{"compound": "Zn-site-doped ZnO (P63mc, [Ga]/([Ga]+[Zn]) = 2.78%, N_Ga = 1.2×10²¹ cm⁻³)", "system": "periodic array of neutral dopants, at the undoped r2SCAN lattice, no spin-orbit coupling", "method": "HSE06 on r2SCAN geometries", "remark": "not checked against measurements", "Fermi level above the conduction band edge [eV]": 1.209}
{"compound": "the gas-phase dissociation GeCl3(OMe) → GeCl2(OMe) + Cl", "method": "ωB97M-V//ωB97X-D3(BJ)", "remark": "not checked against measurements", "bond dissociation energy at 0 K [eV]": 3.87}
{"compound": "reaction CH3C(C)CHCCH3* + O* → CH3C(C)CHCCH2* + OH* on the Ru(0001) surface", "method": "optB88-vdW//rev-vdW-DF2", "remark": "the same calculation in rev-vdW-DF2 missed its lab check", "activation barrier from the separately adsorbed reactants [eV]": 1.45}
{"compound": "Mg/Ta co-substituted wurtzite GaN with cation-site fractions of 33.3% Mg and 16.7% Ta", "system": "stress-free, one quasi-random Ga24Mg16Ta8N48 cell", "method": "HSE06 hybrid DFT", "remark": "not checked against measurements", "static permittivity perpendicular to c (at fixed strain)": 10.20, "static permittivity along c (at fixed strain)": 12.28}
{"compound": "clean Pt(111) surface after uptake of 11.2 O atoms/nm²", "system": "reaction O(g) → O(surface), 0.80 nm² cell", "method": "rev-vdW-DF2//r2SCAN+rVV10", "remark": "r2SCAN+rVV10 missed its lab check; a rebuilt layer, which a real surface needn't reach; r2SCAN+rVV10's magnetism here may be an artefact", "mean reaction energy (from zero up to this coverage) [eV]": -4.01}
{"compound": "Co(acac)2 adsorbed on Co/Si-terminated CoSi(100)", "system": "acac: acetylacetonate", "method": "optB88-vdW//rev-vdW-DF2", "remark": "the same calculation in rev-vdW-DF2 missed its lab check on binding energies", "harmonic free energy of adsorption at 10 Pa (200 °C) [eV]": -1.49, "harmonic free energy of adsorption at 10 Pa (300 °C) [eV]": -1.17, "harmonic free energy of adsorption at 10 Pa (400 °C) [eV]": -0.86}
{"compound": "reaction Hf(N(CH3)2)N* + H* → HfN* + HN(CH3)2* on Hf/N-terminated HfN(100)", "method": "RPBE//rev-vdW-DF2", "remark": "the program warned about an electronic state; the saddle is only one stage's, and another may be higher; DFT didn't follow the whole path", "activation barrier from the separately adsorbed reactants [eV]": 1.62}
{"compound": "a-InGaZnO4 model prepared by cooling at 3 K/ps", "system": "O atom (bonded to 2 In, 1 Ga and 1 Zn; 3.87 Å from the defect) at an O vacancy (charge +2; the missing O was bonded to 1 In, 1 Ga and 2 Zn; nearest metals Zn at 2.2 Å, In at 2.5 Å, Ga at 2.7 Å, Zn at 3.0 Å and In at 3.5 Å)", "method": "LAK on r2SCAN geometries", "remark": "such values missed their lab check; a learned potential made the glass; includes a lasting rearrangement of the glass", "quadrupole coupling C_Q of ¹⁷O [MHz]": -1.55}
{"compound": "gas-phase reaction SiCl3(NEt2) → SiHCl3 + EtN=CHMe", "method": "PBE0-D3(BJ)", "magnitude of the transition state's imaginary frequency [cm-1]": 670, "C-H distance in the transition state (breaking bond) [Å]": 1.841, "Si-N distance in the transition state (breaking bond) [Å]": 1.807, "Si-H distance in the transition state (forming bond) [Å]": 1.615}
{"compound": "Ta2C", "space_group": "P-3m1", "system": "dissolved Al, rich limits set by the pure elements or spontaneous vacancies, ignoring other compounds", "method": "PBEsol on r2SCAN geometries", "remark": "the same calculation in r2SCAN missed its lab check", "equilibrium activation energy of diffusion by Ta vacancies, from its most stable site (Ta-rich) [eV]": 8.52, "equilibrium activation energy of diffusion by Ta vacancies, from its most stable site (C-rich) [eV]": 7.52}
{"compound": "a vacancy of O at the 180° domain wall on (010) in polar orthorhombic (Pca21) Hf0.5Zr0.5O2", "system": "with the tetragonal pattern kept and the polar layers in register, cations ordered in planes that alternate along c, at +1% biaxial strain across the polar axis, charge 0, defect at (0.25, 0.75, 0.25) of the non-polar parent's cell, 3-fold O site, one defect per 53 Å² of wall", "method": "HSE06 on r2SCAN+rVV10 geometries", "remark": "not checked against measurements", "binding energy to the wall (positive if they attract) [eV]": 0.094, "size of its energy difference between the two domains [eV]": 0.002}
{"compound": "oxygen vacancy (V_O) in a-Ga2O3", "system": "180-atom sample no. 1", "method": "HSE06 hybrid DFT", "remark": "a learned potential made the glass; not checked against measurements; the RPA puts such levels lower in energy", "transition level below conduction band (+2/0, between each charge's most stable site) [eV]": 0.30}
{"compound": "α-Ge", "system": "Mo_i", "method": "r2SCAN with HSE06 band edges", "remark": "an unsure finite-size correction; a lower state may be missing; such peaks were too low in GaN; this method missed its lab check on levels", "emission peak if radiative (electron capture at charge +1) [eV]": 0.31}
{"compound": "ZrO2 in the polar orthorhombic Pca2_1 structure with Y replacing 6.25% and Ge replacing 3.12% of the cations, charge-balanced by vacancies on 1.56% of the O sites", "system": "stress-free, one quasi-random Zr29Y2GeO63 cell, lowest unconstrained path found for polarization reversal in 32 formula units", "method": "r2SCAN+rVV10", "volume per cation site (at the transition state) [Å³]": 34.28, "calculated band gap (at the transition state) [eV]": 4.1}
{"compound": "amorphous Al2O3 with a surface OH density of 7.2 nm⁻²", "system": "C atom (in a molecule with no bond to the surface; bonded to 3 H and Si; C-Si 1.86 Å; one of 2 alike) of intact adsorbed SiMe3Cl, coverage 0.90 per nm²", "method": "HSE06 ΔSCF on r2SCAN+rVV10 geometries", "remark": "not checked against measurements; one small patch, and a learned potential made the glass; the surface is metastable, as it has a lower form; at best metastable, as a reacted form is lower", "core-level C 1s binding-energy shift (relative to C bonded to 3 H and Si in gaseous SiMe3Cl) [eV]": -0.88}
{"compound": "cubic Sc2O3", "space_group": "Ia-3, No. 206", "system": "V_O, in its lowest form at each charge", "method": "HSE06 hybrid DFT", "remark": "not checked against measurements", "relaxation volume (charge 0) [Å³]": 0.1, "slope of the formation energy with tensile biaxial strain in the (001) plane (charge 0, minimum over orientations) [meV/%]": -8, "slope of the formation energy with tensile biaxial strain in the (001) plane (charge 0, maximum over orientations) [meV/%]": 8, "slope of the formation energy with tensile strain under uniaxial stress along [110] (charge 0, minimum over orientations) [meV/%]": -9, "slope of the formation energy with tensile strain under uniaxial stress along [110] (charge 0, maximum over orientations) [meV/%]": 4}
{"compound": "H-terminated Si(111) surface, one H atop each top Si atom, after Br substitution of 7.8 H nm⁻²", "system": "reaction H(surface) + HBr(g) → Br(surface) + H2(g), 1.15 nm² cell", "method": "RPBE//r2SCAN+rVV10", "remark": "r2SCAN+rVV10 missed its lab check on metals", "mean reaction energy (from zero up to this coverage) [eV]": -0.47, "mean reaction energy (from 5.2 per nm² up to this coverage) [eV]": -0.28}
{"compound": "gas-phase reaction WO2(OH)2 → WO2(OH) + OH", "method": "a collision-limit estimate on ωB97M(2)//PBE0-D3(BJ)", "remark": "not checked against measurements", "log10 of an upper bound on the high-pressure rate constant in s⁻¹ (200 °C)": -35.7, "log10 of an upper bound on the high-pressure rate constant in s⁻¹ (300 °C)": -26.2, "log10 of an upper bound on the high-pressure rate constant in s⁻¹ (400 °C)": -19.6}
{"compound": "NiSi2", "space_group": "Fm-3m", "system": "Sb on Si's site", "method": "RPBE", "remark": "not checked against measurements", "isotropic principal value of the elastic dipole (positive if it expands the crystal) [eV]": 12.7}
{"compound": "MgCp2 adsorbed on α-cristobalite SiO2(101) with 2.4 OSiMe3 and 2.4 OH per nm²", "system": "coverage 0.61 per nm², intact", "method": "r2SCAN+rVV10", "remark": "one of several forms of this termination", "net Bader charge on the adsorbate [e]": 0.00, "vacuum level shift on adsorption [eV]": 0.03}
{"compound": "a-La2O3/a-SiO2 stack", "system": "model's only O atom bonded to one La and one Si in the amorphous SiO2 in a stack", "method": "PBEsol on HSE06 geometries", "remark": "atoms' shifts narrowly missed their lab check; one small model of the interface; includes this model's interface dipole", "initial-state O 1s binding-energy shift (relative to the mean line inside the amorphous La2O3) [eV]": -0.49}
{"compound": "reaction of AlH(CH3)2 with H2O2 to form Al(CH3)2(OOH) and H2 in the gas phase", "method": "transition-state theory with Eckart tunneling on PBE0-D3(BJ)//ωB97X-D3(BJ)", "remark": "the same calculation in ωB97M-V missed its lab check on rates; overstated, as the saddle lies below the reactants", "log10 of the rate constant in cm³ molecule⁻¹ s⁻¹ (100 °C, high-pressure limit)": -10.6, "log10 of the rate constant in cm³ molecule⁻¹ s⁻¹ (200 °C, high-pressure limit)": -11.3, "log10 of the rate constant in cm³ molecule⁻¹ s⁻¹ (300 °C, high-pressure limit)": -11.7, "log10 of the rate constant in cm³ molecule⁻¹ s⁻¹ (400 °C, high-pressure limit)": -12.0}
{"compound": "monoclinic HfO2", "space_group": "P21/c", "system": "Si on Hf's site next to Sn on Hf's site, charge -2, C1 symmetry, local vibrational mode: the 2nd highest of 3", "method": "RPBE at r2SCAN's lattice", "remark": "its lab check passed, but had no case like this; the structure may be metastable in r2SCAN", "harmonic wavenumber [cm-1]": 861}
{"compound": "clean CoSi2(111) with the surface stacking sequence Si/Co/Si", "system": "O atom (in C3H5O; bonded to C, and to Si of the surface) of reacted EtCOOH (split into C3H5O (on Co and Si) and OH (on Si)), coverage 0.91 per nm²", "method": "RPBE ΔSCF on r2SCAN+rVV10 geometries", "remark": "not checked against measurements; other products may be lower", "core-level O 1s binding-energy shift (relative to O bonded to C in gaseous EtCOOH, after adding the adsorbate-free surface's work function) [eV]": -1.21}